1. AlIrF6 (space group R-3): r2SCAN frequency of the highest polar LO mode 732 cm⁻¹